Simulation summary

Within r2SCAN+rVV10, LiCa3AlAs2S2 (#160) is found to have a volume per atom of 21.8 Å^3/atom.
Within r2SCAN+rVV10, Li4Zn2InSbS8 (#16) is found to have a volume per atom of 21.1 Å^3/atom.